Calculated properties

Formula  Space group  Case  Functional  Ionization energy [eV]
KHO  No. 14  (010) surface, t_film = 7.9 Å  GGA-PBEsol  3.9
GaAlS3  No. 36  two-dimensional structure, 1-layer  r²SCAN  7.1
ScAgTe2  P-421m  (001) surface, 13.7 Å film  GGA-PBEsol  5.0
LiH2N  -  two-dimensional structure  HSE  5.2